Computed values

Mo(110) slab with a p(2×1) array of O adatoms in threefold-coordinated hollows (½ monolayer), surface Mo atom (bonded to O, H and 10 Mo; 1.2 Å below the adsorbate-free surface's top heavy atom; one of 2 alike) beside the adsorbed product of the step H2 → H* + H* (H2 dissociates at a bond to H), coverage 0.89 per nm² by r2SCAN on r2SCAN+rVV10 geometries (remark: the product may have lower forms) → net Bader charge of the molybdenum atom in the ground state 0.47 e, Bader charge on Mo in the core-hole state, including the charge of the hole 0.02 e